DFT results

Compound & Case & Method & Remark & Result \\
\hline
substitutional Al on the Si sublattice at the Σ5 (210)/[001] STGB in fluorite NiSi2 & one segregated atom for every 1.30 nm² of boundary & RPBE & not checked against measurements & lowest segregation energy, referenced to a substitutional site in bulk NiSi2 (negative values favour segregation) 0.01 eV \\
Sb substituting for Si at the metastable form of the coincidence interface of Si-terminated NiSi2(111) with O-terminated α-quartz SiO2(0001) & one solute atom per 0.88 nm², matched at 7:4 surface cells, rotated by 19.1°, SiO2 strained by 2.4% and 2.4% & r²SCAN & not checked against measurements; an idealized interface, with no sites tried inside the SiO2; the partner has distorted; the clean interface may be only metastable & lowest segregation energy, referenced to a substitutional site in bulk NiSi2 (negative values favour segregation) -2.55 eV \\
B substituting for Si at the coincidence interface of Si-terminated NiSi2(111) with Ti-terminated TiN(111) & substituting for Si 0.6 Å from the interface plane, one solute atom per 0.88 nm², matched at 7:12 surface cells, rotated by 10.9°, TiN strained by -2.8% and -2.8% & r²SCAN & not checked against measurements; an idealized interface, with no sites tried inside the TiN & E_seg vs. substitutional solute in bulk NiSi2 (E_seg < 0: segregation favored) -0.86 eV \\
Ni substituting for Si at the coincidence interface of Si-terminated NiSi2(111) with Si-terminated 3C-SiC(111) & one antisite atom per 1.13 nm², matched at 9:13 surface cells, rotated by 13.9°, SiC strained by 2.9% and 2.9% & r²SCAN & not checked against measurements; an idealized interface, with no sites tried inside the SiC & lowest segregation energy, referenced to a substitutional site in bulk NiSi2 (negative values favour segregation) 0.48 eV \\